Calculated properties

Crystal, Space group, Theory, Result
SrCoCmO₄, "I4mm, No. 107", r2SCAN+U, electron mass (in the ab plane) 0.54 m_e
cesium scandium neptunium sulfide (Cs₃Sc₂NpS₆), "C2/m, No. 12", r2SCAN+rVV10, electron mass (along b) 0.51 m_e; electron mass (normal to the bc plane) 0.54 m_e; electron mass (along c) 0.71 m_e
NaSO₂, "P2/c, No. 13", r2SCAN, electron mass (at 3° from [101]) 0.71 m_e; electron mass (along [10−1]) 13 m_e; electron mass (along b) 14 m_e
SrFeO2I, C2/m, r2SCAN+U, electron mass (along a) 14 m_e; electron mass (along b) 16 m_e
ZnN4H8Te, P21, r2SCAN+rVV10, electron mass (at 5° from c) 0.55 m_e; electron mass (along b) 0.74 m_e; electron mass (at 5° from the normal to the bc plane) 1.1 m_e
Ca2YVO6, P21/c, r2SCAN, electron mass (along b) 1.2 m_e; electron mass (at 16° from a) 1.5 m_e; electron mass (at 16° from the normal to the ab plane) 1.8 m_e
C₅H₅BrN₂, "P2₁/c, No. 14", r2SCAN+rVV10, electron mass (along b) 3.5 m_e; electron mass (at 8° from a) 23 m_e
BaAu₂S₄O₁₆, "C2/m, No. 12", r2SCAN, electron mass (at 9° from [101]) 13 m_e; electron mass (along b) 16 m_e